Within DFT-r2SCAN, Bi substituting for Te in Zr2N2Te (P63/mmc) (1 in 6) is found to have a lattice parameter a of 3.691 Å, a c-axis length of 14.29 Å, an average nearest-neighbor distance at the 18-coordinate dopant site of 3.438 Å and a change in cell volume per atom of 0.660 %.

Within DFT-r2SCAN, Mg3CdSn2O8 (Imm2, no. 44) is found to have a lattice parameter a of 6.141 Å, a unit-cell parameter b of 6.311 Å and a c-axis length of 8.769 Å.

Substitutional yttrium on the barium site (Y(Ba)) in Ba3Sr3As4P2 (P-62m, no. 189) (on 1 of 9 sublattice sites) was studied in DFT-r2SCAN, where its lattice parameter a equals 8.323 Å, its c-axis length equals 6.383 Å, its average nearest-neighbor distance at the 6-coordinate dopant site equals 3.011 Å and its change in cell volume per atom equals -2.447 %.

Within DFT-r2SCAN, Sc substituting for Cu in chalcopyrite CuGaS2 (I-42d) (1 in 10) is found to have a lattice parameter a of 5.371 Å, a c-axis length of 10.58 Å, an average nearest-neighbor distance at the 4-coordinate dopant site of 2.479 Å and a change in cell volume per atom of 2.661 %.

Within DFT-r2SCAN, Y6As3TeS2 (C2/m, no. 12) is found to have a lattice parameter a of 17.83 Å, a unit-cell parameter b of 4.092 Å and a c-axis length of 8.220 Å.

P substituting for N in Ti2RhN (R-3m) (1 in 7) was studied in DFT-r2SCAN, where its lattice parameter a equals 2.994 Å, its c-axis length equals 19.71 Å, its average nearest-neighbor distance at the 6-coordinate dopant site equals 2.291 Å and its change in cell volume per atom equals 3.666 %.

Within DFT-r2SCAN, PbSnSe2 (R-3m, no. 166) is found to have a lattice parameter a of 4.312 Å and a c-axis length of 42.30 Å.

Within DFT-r2SCAN, Cr3N2 (C2/m, no. 12) is found to have a lattice parameter a of 13.44 Å, a unit-cell parameter b of 2.704 Å and a c-axis length of 7.480 Å.

Substitutional niobium on the titanium site (Nb(Ti)) in TiPtNiZn (I-4m2, no. 119) (on 1 of 8 sublattice sites) was studied in DFT-r2SCAN, where its lattice parameter a equals 3.867 Å, its c-axis length equals 7.284 Å, its average nearest-neighbor distance at the 12-coordinate dopant site equals 2.700 Å and its change in cell volume per atom equals 0.750 %.

Substitutional indium on the cadmium site (In(Cd)) (site 4 of 7) in Cd7ZnS7Te (R3m, no. 160) (on 1 of 21 sublattice sites) was studied in DFT-r2SCAN, where its lattice parameter a equals 4.175 Å, its c-axis length equals 82.41 Å, its average nearest-neighbor distance at the 4-coordinate dopant site equals 2.632 Å and its change in cell volume per atom equals 0.757 %.

Substitutional lead on the germanium site (Pb(Ge)) in InGeO3 (P-31m, no. 162) (on 1 of 6 sublattice sites) was studied in DFT-r2SCAN, where its lattice parameter a equals 5.378 Å, its c-axis length equals 6.097 Å, its average nearest-neighbor distance at the 3-coordinate dopant site equals 2.101 Å and its change in cell volume per atom equals 4.226 %.

Within DFT-r2SCAN, Cu substituting for Hg in MgHgZnTe3 (Cm) (1 in 6) is found to have a lattice parameter a of 14.88 Å, a unit-cell parameter b of 4.446 Å, a c-axis length of 6.400 Å, an average nearest-neighbor distance at the 4-coordinate dopant site of 2.602 Å and a change in cell volume per atom of -1.898 %.

Li6NCl3 (P-3m1, no. 164) was studied in DFT-HSE06, where its lattice parameter a equals 3.615 Å, its c-axis length equals 12.46 Å, its density ρ equals 1.907 g/cm³, its ⟨d_NN⟩ equals 2.257 Å and its shortest interatomic distance equals 1.901 Å.

WMn4Ru (F-43m, no. 216) was studied in DFT-r2SCAN, where its lattice parameter a equals 6.570 Å.

Substitutional lead on the tin site (Pb(Sn)) in Ag2La4HgSn (Pmmm, no. 47) (on 1 of 4 sublattice sites) was studied in DFT-r2SCAN, where its lattice parameter a equals 3.810 Å, its unit-cell parameter b equals 7.753 Å, its c-axis length equals 7.889 Å, its average nearest-neighbor distance at the 14-coordinate dopant site equals 3.612 Å and its change in cell volume per atom equals 0.301 %.

Within DFT-r2SCAN, substitutional calcium on the strontium site (Ca(Sr)) (site 1 of 2) in BaSr3Ti4O12 (P4/mmm, no. 123) (on 1 of 6 sublattice sites) is found to have a lattice parameter a of 3.923 Å, a c-axis length of 15.69 Å, an average nearest-neighbor distance at the 12-coordinate dopant site of 2.747 Å and a change in cell volume per atom of -0.492 %.